First-principles data

According to vdW-DF-C09, γ-magnesium dihydride has a Debye temperature from elastic constants of 733.7 K.